First-principles data

Compound, Space group, Theory, E_f [eV per atom], experiment
SrSeO4, P21/c, r²SCAN, -1.86, formation enthalpy -1143 kJ/mol (298 K)